CdxPb1−xS (x = 0.75) (P6_3mc, No. 186), substitutionally disordered alloy by r2SCAN+rVV10 (remark: The cell didn't keep the structure that is given, since its atoms moved up to 1.5 Å from their sites, so its values are those of a distorted form) => alloy formation energy relative to the end members 38.3 meV per atom, symmetric Margules parameter W 0.409 eV per shared site, calculated density 5.29 g cm⁻³, volume in excess of the Vegard's law prediction -1.4 %
Ir1−xCux (x = 0.254) (Fm-3m, No. 225), substitutionally disordered alloy by r2SCAN => alloy formation energy relative to the end members 83.4 meV per atom, symmetric Margules parameter W 0.440 eV per shared site, calculated density 19.36 g cm⁻³, volume in excess of the Vegard's law prediction 1.6 %
ZnS1−xOx (x = 0.033) (P6_3mc, No. 186), substitutionally disordered alloy by r2SCAN => alloy formation energy relative to the end members 10.4 meV per atom, symmetric Margules parameter W 0.647 eV per shared site, calculated density 4.17 g cm⁻³, volume in excess of the Vegard's law prediction -0.1 %
LaxSr1−xRh2Ge2 (x = 0.25) (I4/mmm, No. 139), substitutionally disordered alloy by r2SCAN => alloy formation energy relative to the end members 3.0 meV per atom, symmetric Margules parameter W 0.080 eV per shared site, calculated density 7.91 g cm⁻³, volume in excess of the Vegard's law prediction -0.1 %
ZnSn(Sb1−xPx)2 (x = 0.896) (I-42d, No. 122), substitutionally disordered alloy by r2SCAN+rVV10 => alloy formation energy relative to the end members 17.0 meV per atom, symmetric Margules parameter W 0.365 eV per shared site, calculated density 4.75 g cm⁻³, volume in excess of the Vegard's law prediction -0.1 %
Pt0.5Rh0.5 (Fm-3m), random alloy by r2SCAN => alloy formation energy relative to the end members -15.6 meV per atom, symmetric Margules parameter W -0.062 eV per shared site, calculated density 17.05 g cm⁻³, volume in excess of the Vegard's law prediction 0.1 %
Ca1−xLax (x = 0.508) (Fm-3m, No. 225), substitutionally disordered alloy by r2SCAN => alloy formation energy relative to the end members 67.8 meV per atom, symmetric Margules parameter W 0.271 eV per shared site, calculated density 3.74 g cm⁻³, volume in excess of the Vegard's law prediction 0.3 %
MoxW1−xS2 (x = 0.256) (R3m, No. 160), substitutionally disordered alloy by r2SCAN+rVV10 => alloy formation energy relative to the end members -1.2 meV per atom, symmetric Margules parameter W -0.019 eV per shared site, calculated density 6.89 g cm⁻³, volume in excess of the Vegard's law prediction 0.1 %
CaxSr1−xSnO3 (x = 0.625) (Pnma, No. 62), substitutionally disordered alloy by r2SCAN => alloy formation energy relative to the end members 10.4 meV per atom, symmetric Margules parameter W 0.222 eV per shared site, calculated density 5.86 g cm⁻³, volume in excess of the Vegard's law prediction 0.2 %
TiCuxIr1−xSi (x = 0.5) (Pnma, No. 62), substitutionally disordered alloy by r2SCAN => alloy formation energy relative to the end members -2.2 meV per atom, symmetric Margules parameter W -0.027 eV per shared site, calculated density 8.03 g cm⁻³, volume in excess of the Vegard's law prediction 0.2 %
Sr2V0.25Ti0.75O4 (I4/mmm, No. 139), substitutionally disordered alloy by r2SCAN+U => alloy formation energy relative to the end members -1.6 meV per atom, symmetric Margules parameter W -0.060 eV per shared site, net magnetic spin moment μ_spin 0.00 μ_B/atom, calculated density 5.04 g cm⁻³, volume in excess of the Vegard's law prediction 0.0 %
Sr3Si0.75Ge0.25O (Pnma, No. 62), substitutionally disordered alloy by r2SCAN+rVV10 => alloy formation energy relative to the end members 0.0 meV per atom, symmetric Margules parameter W 0.000 eV per shared site, calculated density 4.17 g cm⁻³, volume in excess of the Vegard's law prediction 0.0 %